Simulation summary

scalar-relativistic r²SCAN gives the As + I system (two neutral atoms in free space) (lowest electronic state found, relative to the separate atoms) (remark: not checked against measurements) an interaction energy (1.3 Å apart) of 60.02 eV, an interaction energy (1.4 Å apart) of 40.12 eV, an interaction energy (1.5 Å apart) of 26.32 eV, an interaction energy (1.6 Å apart) of 16.70 eV, an interaction energy (1.8 Å apart) of 5.483 eV and an interaction energy (2 Å apart) of 0.350 eV.